Calculated properties

Crystal & System & Functional & Separation between the indium atom and each of its 4 nearest arsenic atoms [Å] & Stretching force constant between indium and each of its 4 nearest arsenic atoms [eV/Å²] \\
\hline
zincblende aluminium arsenide & indium substituting for aluminum, electrically neutral & PBEsol & 2.60 & 6.0 \\